DFT results

Task: estimate the optB86b-vdW result for an antiparallel bilayer of InSe in AbbA CbbC stacking (atomic planes listed from the bottom, A/B/C for anions and a/b/c for cations) (remark: not checked against measurements).
Answer: interlayer shear mode frequency in the rigid-layer approximation 14.2 cm^-1 and rigid-layer LBM frequency 22.1 cm^-1

Task: estimate the optB86b-vdW result for an AbC-AbC-stacked parallel SnSe₂ bilayer (atomic planes listed from the bottom, A/B/C for anions and a/b/c for cations) (remark: not checked against measurements).
Answer: interlayer shear mode frequency in the rigid-layer approximation 18.9 cm^-1 and rigid-layer LBM frequency 26.2 cm^-1